Computed values

According to r²SCAN, Hf4Pt4TlInSb2 in I-4 has an a-axis lattice constant of 6.345 Å, a length of lattice vector c of 12.73 Å, a D_calc of 13.33 g/cm^3 and a mean nearest-neighbor separation of 2.734 Å.
At the rev-vdW-DF2 level, Ta2VSnSe8 in No. 156 shows a ΔEf of -0.6 eV atom⁻¹.
According to GGA-PBEsol, MoBiF6 in No. 148 has a maximum local spin moment of 2.449 μB and an optical transition energy (median) of 7.633 eV.
At the HSE level, AgNi2VS4 in No. 111 (-1% biaxial strain in the (001) plane) (remark: doubtful) shows a computed band gap of 0.9 eV.
At the SOGGA level, TiCu2Al in Fm-3m shows a density of states within about 0.2 eV of the Fermi energy of 0.425 states/eV per atom, an avg. Fermi velocity vF of 4.939 10⁵ m/s, a Voigt–Reuss–Hill shear modulus of 67.58 GPa, a Hill-averaged Young's modulus of 176.5 GPa, an elastic constant C11 of 191.9 GPa and an elastic constant C12 of 131.4 GPa.
At the r²SCAN level, Cs2KRhCl6 in No. 225 shows an optical transition energy (median) of 9.230 eV.
According to GGA-PBEsol, ScPt2Hg in No. 123 has a volume per atom of 17 Å^3/atom.
At the MS-B86bl level, Fe5B2Pb in I4/mcm (remark: doubtful: it includes the strain energy of another functional's geometry) shows a ΔEf of 0.0 eV atom⁻¹.
At the r²SCAN level, MnPtCu2 in I4/mmm (spins up-up-down) shows a total magnetic moment per atom of 0.4 μB/atom.
According to r²SCAN, Sc3GaN4 in No. 187 (remark: without LO-TO splitting) has a maximum zone-center phonon frequency (no LO-TO splitting) of 676 cm⁻¹.
At the PET-OMat-S (machine-learned potential) level, AgCu5P in No. 123 shows a volume per atom of 14 Å^3/atom.
According to GGA-PBEsol, La2LuScO6 in No. 187 has a ΔEf of -3.3 eV atom⁻¹.